Rhodium impurity atoms dissolved in tetragonal Ta4N5 [I4/m] (Δμi ≤ 0 and vacancy E_f ≥ 0 as the only bounds on the rich limits, no limits from other compounds) was studied in RPBE on r2SCAN geometries (remark: not checked against measurements), where its equilibrium Ea for interstitial diffusion from the ground-state site, Ta-rich equals 6.05 eV and its equilibrium Ea for interstitial diffusion from the ground-state site, N-rich equals 4.64 eV.
Dissolved Li in W [Pm-3n] was studied in DFT-r2SCAN (remark: this method missed its lab check), where its activation energy for interstitial diffusion at equilibrium, referenced to the most stable site equals 3.57 eV.
Within PBEsol on r2SCAN geometries, chromium impurity atoms dissolved in trigonal Ta2C [P-3m1] (Δμi ≤ 0 and vacancy E_f ≥ 0 as the only bounds on the rich limits, no limits from other compounds) (remark: not checked against measurements) is found to have an equilibrium Ea for interstitial diffusion from the ground-state site, Ta-rich of 6.37 eV and an equilibrium Ea for interstitial diffusion from the ground-state site, C-rich of 7.37 eV.
Within PBEsol on r2SCAN geometries, beryllium impurity atoms dissolved in cubic Mo3Si [Pm-3n] (Δμi ≤ 0 and vacancy E_f ≥ 0 as the only bounds on the rich limits, no limits from other compounds) (remark: not checked against measurements) is found to have an equilibrium Ea for interstitial diffusion from the ground-state site, Mo-rich of 5.00 eV and an equilibrium Ea for interstitial diffusion from the ground-state site, Si-rich of 3.62 eV.
Magnesium impurity atoms dissolved in hexagonal ZrB2 [P6/mmm] (Δμi ≤ 0 and vacancy E_f ≥ 0 as the only bounds on the rich limits, no limits from other compounds) was studied in PBEsol on r2SCAN geometries (remark: not checked against measurements; may not be converged with the cell's size; this route is in doubt), where its equilibrium Ea for interstitial diffusion from the ground-state site, Zr-rich equals 9.56 eV and its equilibrium Ea for interstitial diffusion from the ground-state site, B-rich equals 12.81 eV.
Rhodium impurity atoms dissolved in orthorhombic ZrSi2 [Cmcm] (Δμi ≤ 0 and vacancy E_f ≥ 0 as the only bounds on the rich limits, no limits from other compounds) was studied in optB86b-vdW on r2SCAN geometries (remark: not checked against measurements), where its equilibrium Ea for interstitial diffusion from the ground-state site, Zr-rich equals 3.32 eV and its equilibrium Ea for interstitial diffusion from the ground-state site, Si-rich equals 3.02 eV.
Within RPBE on r2SCAN geometries, osmium impurity atoms dissolved in cubic TiC [Fm-3m] (Δμi ≤ 0 and vacancy E_f ≥ 0 as the only bounds on the rich limits, no limits from other compounds) (remark: not checked against measurements) is found to have an equilibrium Ea for interstitial diffusion from the ground-state site, Ti-rich of 7.72 eV and an equilibrium Ea for interstitial diffusion from the ground-state site, C-rich of 8.22 eV.
Iridium impurity atoms dissolved in cubic ZrN [Fm-3m] (Δμi ≤ 0 and vacancy E_f ≥ 0 as the only bounds on the rich limits, no limits from other compounds) was studied in PBEsol on r2SCAN geometries (remark: not checked against measurements), where its equilibrium Ea for interstitial diffusion from the ground-state site, Zr-rich equals 6.64 eV and its equilibrium Ea for interstitial diffusion from the ground-state site, N-rich equals 7.28 eV.
Within RPBE on r2SCAN geometries, niobium impurity atoms dissolved in orthorhombic TiSi2 [Cmcm] (Δμi ≤ 0 and vacancy E_f ≥ 0 as the only bounds on the rich limits, no limits from other compounds) (remark: not checked against measurements) is found to have an equilibrium Ea for interstitial diffusion from the ground-state site, Ti-rich of 5.75 eV and an equilibrium Ea for interstitial diffusion from the ground-state site, Si-rich of 7.13 eV.
Zinc impurity atoms dissolved in hexagonal Pd2Si [P-62m] (Δμi ≤ 0 and vacancy E_f ≥ 0 as the only bounds on the rich limits, no limits from other compounds) was studied in DFT-r2SCAN (remark: not checked against measurements; this route is in doubt), where its equilibrium Ea for interstitial diffusion from the ground-state site, Pd-rich equals 4.91 eV and its equilibrium Ea for interstitial diffusion from the ground-state site, Si-rich equals 3.51 eV.
Cadmium impurity atoms dissolved in cubic ZrC [Fm-3m] (Δμi ≤ 0 and vacancy E_f ≥ 0 as the only bounds on the rich limits, no limits from other compounds) was studied in optB86b-vdW on r2SCAN geometries (remark: not checked against measurements), where its equilibrium Ea for interstitial diffusion from the ground-state site, Zr-rich equals 7.06 eV and its equilibrium Ea for interstitial diffusion from the ground-state site, C-rich equals 5.93 eV.
Within RPBE on r2SCAN geometries, platinum impurity atoms dissolved in hexagonal WC [P-6m2] (Δμi ≤ 0 and vacancy E_f ≥ 0 as the only bounds on the rich limits, no limits from other compounds) (remark: not checked against measurements) is found to have an equilibrium Ea for interstitial diffusion from the ground-state site, W-rich of 9.96 eV and an equilibrium Ea for interstitial diffusion from the ground-state site, C-rich of 10.36 eV.